Computed values

Calculations on Au2S [Pn-3m] with rev-vdW-DF2 (remark: with spin-orbit coupling) yield a formation energy with respect to competing phases of 61 meV/atom. With r2SCAN+U, we obtain for Na2Ni3O5 [P-1] a formation energy with respect to competing phases of 40 meV/atom. With rev-vdW-DF2, we obtain for Ho2Hg [I4/mmm] (remark: with spin-orbit coupling) a formation energy with respect to competing phases of 74 meV/atom. Calculations on Ba2MgAg3Bi4 [P-4m2] with r2SCAN+rVV10 (remark: with spin-orbit coupling) yield a formation energy with respect to competing phases of 43 meV/atom. With r2SCAN+rVV10, we obtain for ordered CdTe0.8S0.2 [P3m1] a formation energy with respect to competing phases of 30 meV/atom. Calculations on BiInO3 [Pna2_1] with DFT-r2SCAN (remark: with spin-orbit coupling) yield a formation energy with respect to competing phases of 33 meV/atom. Calculations on Bi2O2(BO3) [Cmc2_1] with r2SCAN+rVV10 (remark: with spin-orbit coupling) yield a formation energy with respect to competing phases of 81 meV/atom. Calculations on W2AlB2 [Cmmm] with DFT-r2SCAN (remark: with spin-orbit coupling) yield a formation energy with respect to competing phases of 51 meV/atom.